DFT results

Bi₂Ga₂S₅ (space group P3̄m1) | r2SCAN+rVV10 | heat of formation: -0.45 eV atom⁻¹
HgMg₂MnTe₄ (space group P3m1) | r2SCAN meta-GGA (remark: not the ground state) | heat of formation: -0.71 eV atom⁻¹
Ge₂Pu (space group C2/c), [001] axis strained by +2.25%, remaining dimensions unchanged | DFT (PBEsol) | highest spin magnetic moment among all atomic sites: 4.972 μB
PtS₃SeV (space group P3m1), FM state | DFT-LDA (remark: doubtful: it includes the strain energy of another functional's geometry) | heat of formation: -0.65 eV atom⁻¹